Simulation summary

| Compound | Method | Remark | Result |
|---|---|---|---|
| Ru(0001)/Pd2Si(11−21) interface | r2SCAN+rVV10 | - | ideal work of separation (W_sep) 4.25 J/m²; work of adhesion (capped at twice the metal surface energy) 4.25 J/m²; contact angle θ 72 degrees; equilibrium interfacial distance d_0 1.92 angstrom |
| Ti host with P solute | DFT (r2SCAN) | - | SFE change per unit solute content -33.573 mJ/m² per at.%; γ_SF of the pure metal 349.498 mJ/m²; excess volume per solute atom -9.820 Å^3 |
| Nb(110)/CoSi(110) interface | r2SCAN+rVV10 | this method failed its lab check | ideal work of separation (W_sep) 3.98 J/m²; work of adhesion (capped at twice the metal surface energy) 3.98 J/m²; contact angle θ 53 degrees |
| tetragonal Ta4N5(001)/hexagonal MnTe(11-20) Schottky contact | r2SCAN+rVV10 with HSE06 band edges | this method failed a lab check: a barrier's change between two metals on one substrate | E_c − E_F at the interface 0.60 eV; E_F − E_v at the interface 0.46 eV |